Q: What does r²SCAN+rVV10 give for a full inhibitor layer of pyridine (bound by pyridine → C5H4N* + ½ H2) on clean (110) surface of molybdenum (1.54 nm² cell, 4.6 molecules per nm²)?
A: The mean length of the C-Mo bonds to the surface is 2.32 Å, the mean length of the N-Mo bonds to the surface is 2.28 Å, the mean Bader charge of a molecule's largest adsorbed fragment is -0.95 e and the change in the cell's dipole moment from the uninhibited surface (positive if its positive end points outward) is 1.82 e Å.